| Formula | Symmetry | System | Functional | Remark | Result |
|---|---|---|---|---|---|
| stepped Pd(100) surface with a single Mo adatom at a close-packed step | - | - | r2SCAN+rVV10 | this method missed its lab check on barriers; the adatom is metastable, as it's lower once it enters or rearranges the surface; it may sink or react before it hops; the slab's magnetism may be an artefact | terrace migration energy for hopping, upper terrace 1.389 eV; diffusion barrier for hopping along the lower step edge 0.891 eV; step-descent barrier by hopping, from the upper step edge 1.403 eV; Schwoebel barrier for hopping over the step edge (descent saddle less terrace saddle) 0.014 eV; step-descent barrier by exchange, from the upper step edge 1.403 eV; Ehrlich–Schwöbel barrier via atomic exchange (saddle-point energy at the step minus that on the terrace) 0.014 eV |
| MoF5 on Mo(110) with 3.6 preadsorbed C2H5 per nm² | - | cell cross-section 1.12 nm^2 | optB88-vdW//rev-vdW-DF2 | the same calculation in rev-vdW-DF2 missed its lab check on clean surfaces; it may split as it lands | surface binding energy of the adsorbate, Eb (negative if bound) -4.43 eV |
| a-Al2O3 on a-SiO2 | - | Al atom (bonded to 1 H at 1.63 Å and 3 O at 1.71 to 1.74 Å; bonded to the added H; 2.3 Å into the amorphous Al2O3 from the interface) at an O vacancy with added 2 H (charge 0; 2.2 Å into the amorphous Al2O3 from the interface) in a stack | r2SCAN ΔSCF on HSE06 geometries | atoms' shifts narrowly missed their lab check; one small model of the interface; the frozen core made Al's shifts 12% off in test molecules | ΔEB(Al 2p) relative to the same atom in the defect-free system 0.12 eV |
| cubic ordered Ga0.25Al0.75P | P-43m, #215 | O_i defect, atomically ordered alloy | r²SCAN | - | Q_Bader(O), q = 0 -1.65 e; Q_Bader(O), q = -2 -1.73 e |
| hydroxylated monoclinic HfO2(-111), with 2.3 terminal OH, 2.3 bridging OH and 2.3 H2O per nm² | - | surface O atom (bonded to H and Hf, and to Al of the adsorbate; 0.2 Å below the adsorbate-free surface's top heavy atom) beside the adsorbed product of the step O-H* + AlMe2(OiPr) → O-AlMe(OiPr)* + CH4, coverage 0.76 per nm² | r2SCAN ΔSCF on r2SCAN+rVV10 geometries | its lab check passed, but had no case like this; the product may have lower forms | O 1s core-level binding energy (CLBE, from the surface's pre-adsorption vacuum level, aligned to one measured peak) 537.33 eV; O 1s CLS relative to the substrate component 2.59 eV; O 1s BE shift from the substrate line (initial-state part only) 1.26 eV; core-hole screening contribution to the O 1s BE shift relative to the substrate signal 1.33 eV |
| adsorbate-free W (110) facet | - | C atom (bonded to H and 2 C, and to 2 W of the surface) of intact adsorbed Mo(C6H6)2, adsorption density 0.88 nm⁻² | PBEsol ΔSCF on r2SCAN+rVV10 geometries | not checked against measurements; partly dissociated, with a bond stretched by over 18% | core-level C 1s binding-energy shift (relative to C bonded to H, 2 C and Mo in gaseous Mo(C6H6)2, after adding the adsorbate-free surface's work function) -0.59 eV |
| amorphous In-Ga mixed oxide with a molar In-to-Ga ratio of 1:2 | - | In atom (bonded to 6 O at 2.11 to 2.37 Å), non-defective cell, melt-quench realization 7 | LAK on r2SCAN geometries | such values missed their lab check, which had only other elements; a learned potential made the glass | C_Q (e²qQ/h) of ¹¹⁵In 248 MHz |
| Mg-doped wurtzite AlN with 6.25% cation substitution and compensating N vacancies on 2.08% of N sites | - | zero external stress, single Al45Mg3N47 SQS cell, lowest-lying free (unconstrained) switching path found, 48-f.u. cell | r2SCAN+rVV10 | - | transition-state cell volume normalised by the number of cation sites 21.53 Å^3; ratio of lattice constants c/a at the transition state 1.609; theoretical energy gap (at the transition state) 1.5 eV |
| non-passivated (11-20) surface of 4H-SiC | - | surface Si atom (bonded to 3 C, and to O of the adsorbate; 0.1 Å below the adsorbate-free surface's top heavy atom) beside intact adsorbed acetylacetone (enol), adsorption density 0.93 nm⁻² | r2SCAN on r2SCAN+rVV10 geometries | at best metastable, as a reacted form is lower | ground-state QTAIM charge of Si 2.89 e; QTAIM charge of Si in the presence of the core hole, including the hole's charge 2.23 e |
| interstitial H2 in a-InGaZnO4 | - | mean over near-void sites | HSE06 | a learned potential made the glass; not checked against measurements | E_mig of the lowest-barrier single jump of H2 at q = 0 0.80 eV |
| Ga vacancy near the pseudomorphic Al0.25Ga0.75N/GaN(0001) interface | - | interface 1 between Ga-polar GaN (0001) and Al0.25Ga0.75N, 3.6 Å into the GaN, site with 4 N bonds, εF at VBM of GaN, α-Ga reference | r²SCAN | one site in one model; the defect moves or rebonds away from this site; not checked against measurements | formation energy (q = +3) 7.06 eV; formation energy (q = +2) 7.44 eV |
| cubic TiC (titanium(IV) carbide) | Fm-3m, #225 | Sb diffusion via vacancies, C sublattice, paired with V_C, rich limits at the elemental references or the onset of spontaneous vacancy formation, other compounds not considered | r²SCAN | this method missed its lab check; diffusion in real samples may be far faster | activation energy of diffusion with equilibrium vacancies, Ti-rich 2.85 eV; activation energy of diffusion with equilibrium vacancies, C-rich 3.65 eV |
| Si–O bond cleavage in Si(OH)3-OTi(OH)3 (titanium silicate cluster model) by HF with H3O⁺ in aqueous solution | - | 1 M pre-complexed etchant, +3 explicit H2O, associative route | B3LYP-D4/C-PCM | this method missed its lab check; the metal has fewer neighbors than in many solids, so may react far more easily than its film; the metal may hold too few waters; forms with a further bridge, which can be much lower, were left out | Gibbs free energy increase at 25 °C between the two points that define the ωB97M-V barrier 42.4 kJ mol⁻¹ |
| tetragonal HfSiO4 (hafnium(IV) silicate) | I4_1/amd, #141 | P_Si-La_Hf complex, charge 0, atom: O with 1 P at 1.53 Å, 1 Hf at 2.24 Å and 1 La at 2.51 Å, 1.5 Å from the defect | PBEsol ΔSCF on r2SCAN geometries | such values missed their lab check | O 1s core-level binding energy shift from the defect-free crystal 0.81 eV |
| atomic sulfur incorporated interstitially just below the Si-terminated (10-12) facet of TaSi2 | - | 1.0 S atoms/nm², lowest-energy site within 2.15 Å below the surface | r2SCAN+rVV10 on rescaled rev-vdW-DF2 geometries | the same calculation in rev-vdW-DF2 missed its lab check on pure metals; a host atom moved far off its site; metastable, as a structure with a displaced host atom lies over 1 eV lower | energy of absorption of sulfur with respect to gaseous H2S minus H2 (negative when exothermic) 3.57 eV; E − E(S on surface) 5.78 eV |
| Pt_4/β-Si3N4(10-10) with surface NH2 and NH densities of 4.5 and 4.5 nm⁻², respectively | - | lowest-energy isomer identified, without surface reaction | rev-vdW-DF2 | the same calculation in r2SCAN+rVV10 missed its lab check; rests on an intact structure that is metastable against reacting with the surface; the program warned about an electronic state | Eb/n relative to isolated gas-phase atoms (positive = bound) 4.07 eV |
| amorphous Ru35W65 | - | melt-quenched, atoms at rest | LDA + Kubo-Greenwood on PBEsol geometries | the same calculation in r2SCAN missed its lab check on glasses; one sample is partly crystalline; a learned potential made the glass | resistivity at 0 K 116 μΩ-cm |
| InAs (F-43m) with Sn on 6.25% of the As sites (1.1×10²¹ cm⁻³) | - | periodic array of neutral dopants, at the undoped r2SCAN+rVV10 lattice, no spin-orbit coupling | LAK on r2SCAN geometries | the same calculation in HSE06 missed its lab check | theoretical doping-induced change in the separation of the host-like conduction and valence band edges -0.143 eV |
| orthorhombic strontium bismuth tantalum oxide | Cmc2_1, #36 | Fe_Ta defect | r²SCAN | - | no. of unpaired electrons for defect charge 0 3; no. of unpaired electrons for defect charge -1 4; no. of unpaired electrons for defect charge -2 5; no. of unpaired electrons for defect charge -3 4; μ_Fe in the PAW sphere at defect charge state q = 0 2.40 μB; μ_Fe in the PAW sphere at defect charge state q = -1 3.34 μB |
| monoclinic zirconium oxide | P2_1/c, #14 | Os_Zr defect, charge -3, spin 1/2, about C1 symmetry, nucleus: O with 1 Os at 2.08 Å and 3 Zr at 2.11 to 2.23 Å, 2.08 Å from the atom with the most spin | HSE06 | this charge is never the stable one | ¹⁷O principal hyperfine coupling constant (smallest in magnitude) 1.45 MHz; ¹⁷O HFC principal value Aii (second largest in magnitude) 5.01 MHz; largest-magnitude principal value of the ¹⁷O hyperfine tensor -5.84 MHz; core spin-polarisation contribution to A_iso(¹⁷O) 0.73 MHz |
| TiSi2 | Fddd | randomly placed Ar atoms on Si sites, 2.9 per 100 lattice sites, or 4% of the Si sites | LDA on PBEsol geometries | - | electronic density of states at the Fermi energy, N(EF) 0.35 states/(eV atom) |
| amorphous Ga-Zn mixed oxide with a molar Ga-to-Zn ratio of 5:1 | - | O atom (bonded to 3 Ga; 3.74 Å from the defect) at interstitial H (charge -1; as H on metal; nearest metals Ga at 1.6 Å, Ga at 2.7 Å, Ga at 3.2 Å, Ga at 3.2 Å and Zn at 3.4 Å) | r²SCAN | not checked against measurements; a learned potential made the glass; usually not the lowest form at this charge; includes a lasting rearrangement of the glass; without the cell's charged background, about 0.2 eV higher per unit of positive charge; with the core hole its sign may differ | initial-state contribution to the O 1s binding energy shift from the average over O atoms in the defect-free film 0.69 eV; defect-induced initial-state shift in the O 1s binding energy of the same atom -0.11 eV |
| alpha-germanium | - | O_i-Al_Ge complex, at the measured lattice, charge -1, Cs symmetry, local vibrational mode: the highest of 4, shared by the defect's Al and O | r²SCAN | - | harmonic ¹⁶O → ¹⁸O isotope shift for the defect O atom -43.7 1/cm |
| bare (110)-oriented Ta | - | band of the skeletal bend at CH bonded to two C and two Ta (mixed with the symmetric Ta-C stretch of CH bonded to two C and two Ta; the lower in wavenumber of 2 such; 2 modes per cell) at the reacting site after the step RuCp2 → Ru(C5H5)* + C5H5*, supercell cross-section 1.2 nm² | rev-vdW-DF2 | not checked against measurements; the product may have lower forms | IR intensity per cell with the field normal to the surface 0.1 km/mol |